Simulation summary

compound; system; theory; remark; ΔBE(Hf 4f7/2) vs. the substrate peak [eV]
amorphous HfO2 with 6.7 F per nm²; "surface Hf atom (bonded to 6 O, and to Cl of the adsorbate; 4.0 Å below the adsorbate-free surface's top heavy atom) beside intact adsorbed Cl2, coverage 0.84 per nm²"; PBEsol ΔSCF on r2SCAN+rVV10 geometries; "its lab check passed, but had no case like this; one small patch, and a learned potential made the glass; the surface is metastable, as it has a lower form; less sure for a transition metal in a compound"; -0.01